With DFT-PBEsol, we obtain for the (010) surface of Ga2GeSiO7 in Cm (8.2 Å film) an average nearest-neighbour interatomic distance of 1.729 angstrom, a slab thickness between the outermost nuclei of 7.335 angstrom and a minimum nearest-neighbour distance of 1.616 angstrom.
With DFT-PBE, we obtain for the (100) facet of HfIrSi₂ in Pmn2₁ (8.1 Å slab) an average nearest-neighbour interatomic distance of 2.498 angstrom, a slab thickness between the outermost nuclei of 6.456 angstrom and a minimum nearest-neighbour distance of 2.321 angstrom.